Computed values

Al(CH3)3 on Al/Ru-terminated RuAl(110) by rev-vdW-DF2 (remark: this method missed its lab check on binding energies) => G_ads (harmonic), 10 Pa, 200 °C -0.44 eV, G_ads (harmonic), 10 Pa, 300 °C -0.15 eV, G_ads (harmonic), 10 Pa, 400 °C 0.13 eV
C2H5SH adsorbed on the clean ZrN(100) surface, not dissociated, surface concentration 0.73E14 cm-2 by r2SCAN+rVV10 (remark: this method missed its lab check) => adsorption energy E_ads (negative = exothermic) -0.96 eV
gas-phase protolysis Si(CH3)3(N(CH3)2) + CH3C(O)OH → Si(CH3)2(N(CH3)2)(OC(CH3)(O)) + CH4 by r2SCAN-D4//ωB97X-D3(BJ) (remark: the same calculation in ωB97M-V missed its lab check on activation energies) => ΔH‡(298 K) relative to separated reactants on the singlet surface 131.3 kJ/mol
Al1 Nb3 in Pm-3n, cubic, unsupported nanowire of diameter 0.86 nm with its axis along [110], made, 24 atoms/cell, cell formula Al6Nb18 by RPBE on rescaled r2SCAN geometries (remark: functionals differ widely on its moments) => electronic density of states at the Fermi energy, N(EF) 0.985 states/(eV atom)